Relaxed structures from a DFT study of the reaction SiH3Cl* → SiH3* + Cl* on Si-terminated CoSi2(111) precovered with 9.9 Cl per nm²

They can include metastable forms and reference structures, such as a clean host or a free molecule. Learned potentials proposed many of the starting structures, and made any amorphous part.

A slab (Cl11Co36Si72), relaxed in rev-vdW-DF2 with the first 54 atoms held:
119
Lattice="11.3475 0 0 -5.6737 9.8272 0 0 0 30" pbc="T T F"
Si 0 2.184 6
Si 3.783 2.184 6
Si 7.565 2.184 6
Si -1.891 5.46 6
Si 1.891 5.46 6
Si 5.674 5.46 6
Si -3.782 8.735 6
Si 0 8.735 6
Si 3.783 8.735 6
Co 1.891 1.092 6.772
Co 5.674 1.092 6.772
Co 9.456 1.092 6.772
Co 0 4.368 6.772
Co 3.783 4.368 6.772
Co 7.565 4.368 6.772
Co -1.891 7.643 6.772
Co 1.891 7.643 6.772
Co 5.674 7.643 6.772
Si 0 0 7.544
Si 3.783 0 7.544
Si 7.565 0 7.544
Si -1.891 3.276 7.544
Si 1.891 3.276 7.544
Si 5.674 3.276 7.544
Si -3.783 6.552 7.544
Si 0 6.552 7.544
Si 3.783 6.552 7.544
Si 1.891 1.092 9.088
Si 5.674 1.092 9.088
Si 9.456 1.092 9.088
Si 0 4.368 9.088
Si 3.783 4.368 9.088
Si 7.565 4.368 9.088
Si -1.891 7.643 9.088
Si 1.891 7.643 9.088
Si 5.674 7.643 9.088
Co 0 0 9.861
Co 3.783 0 9.861
Co 7.565 0 9.861
Co -1.891 3.276 9.861
Co 1.891 3.276 9.861
Co 5.674 3.276 9.861
Co -3.783 6.552 9.861
Co 0 6.552 9.861
Co 3.783 6.552 9.861
Si 0 2.184 10.633
Si 3.783 2.184 10.633
Si 7.565 2.184 10.633
Si -1.891 5.46 10.633
Si 1.891 5.46 10.633
Si 5.674 5.46 10.633
Si -3.782 8.735 10.633
Si 0 8.735 10.633
Si 3.783 8.735 10.633
Si 0.02 0.006 12.19
Si 3.767 0.013 12.169
Si 7.605 0.009 12.158
Si -1.877 3.25 12.174
Si 1.903 3.254 12.179
Si 5.673 3.267 12.182
Si -3.776 6.539 12.178
Si 0.028 6.519 12.154
Si 3.818 6.539 12.176
Co -1.858 5.43 12.926
Co 0.016 8.73 12.894
Co 0.006 2.184 12.985
Co 3.762 2.184 13.02
Co 7.584 2.176 12.971
Co 1.924 5.431 12.96
Co 5.693 5.446 12.971
Co -3.789 8.736 12.991
Co 3.816 8.741 12.979
Si 1.902 7.638 13.546
Si 5.679 1.087 13.598
Si -1.877 7.635 13.563
Si 0.033 4.358 13.724
Si 7.581 4.356 13.699
Si 1.875 1.083 13.789
Si 9.461 1.087 13.762
Si 3.809 4.372 13.774
Si 5.674 7.63 13.752
Si -1.821 5.462 15.167
Si 1.919 5.48 15.242
Si -0.051 8.812 15.18
Si -0.025 2.191 15.273
Si 3.702 2.211 15.335
Si 7.564 2.185 15.279
Si 5.705 5.421 15.256
Si -3.838 8.772 15.31
Si 3.808 8.754 15.3
Co 5.605 1.132 15.838
Co -1.902 7.653 15.808
Co 1.836 7.691 15.76
Co 7.625 4.379 16.006
Co 9.451 1.069 16.1
Co 0.05 4.382 16.097
Co 3.841 4.435 16.131
Co 5.649 7.581 16.067
Co 1.785 1.06 16.153
Si -0.021 6.679 16.49
Si -1.843 3.345 16.624
Si -3.661 6.555 16.551
Si 1.785 9.807 16.63
Si 5.741 3.245 16.708
Si 1.884 3.306 16.741
Si 3.645 6.678 16.695
Si -1.9 9.777 16.69
Si 5.563 9.699 16.889
Cl 8.424 4.811 18.196
Cl 6.417 6.935 18.21
Cl 1.479 1.854 18.315
Cl 9.403 2.001 18.261
Cl 3.213 4.178 18.302
Cl 0.159 5.522 18.293
Cl 3.276 7.101 18.708
Cl 1.414 9.619 18.67
Cl 5.93 2.864 18.755
Cl -1.888 9.394 18.753
Cl 5.361 9.506 19.002
